Computed values

Task: estimate the r2SCAN+rVV10 result for a randomly mixed alloy of Mo₀.₉₅Mn₀.₀₅Te₂ (P6₃/mmc, No. 194).
Answer: ΔE_mix 17.8 meV atom⁻¹, regular-solution interaction parameter 1.127 eV per shared site, theoretical density 7.51 g/cc and relative volume deviation from Vegard's law -0.3 %

Q: What does r2SCAN with HSE06 band edges give for Li_Hg in ordered Mg₀.₇₅Hg₀.₂₅O (Cmmm, No. 65) (remark: further charges may be stable; Its formation energy is below zero at every Fermi level, so either the crystal takes up this defect in bulk, or a competing phase that would limit it isn't listed)?
A: The number of unpaired spins in charge state 0 is 1 and the number of unpaired spins in charge state -1 is 0.00.